DFT results

Crystal & System & Theory & Remark & Initial-state In 1s binding-energy shift (relative to its element's mean in the defect-free film) [eV] & Initial-state In 1s binding-energy shift (relative to the same atom without the defect) [eV] \\
\hline
amorphous InGaZnO4 (cooled at 270 K/ps) & In atom (bonded to 4 O; 2.84 Å from the defect) at an O vacancy holding two H (charge +2; as one H on metal and a hydroxyl; the missing O was bonded to 2 Ga and 1 Zn; nearest metals Ga at 1.8 Å, Zn at 1.9 Å, Ga at 2.4 Å, In at 2.8 Å and Zn at 3.6 Å) & r2SCAN & not checked against measurements; a learned potential made the glass; includes a lasting rearrangement of the glass; without the cell's charged background, about 0.2 eV higher per unit of positive charge; with the core hole its sign may differ & 0.43 & 0.04 \\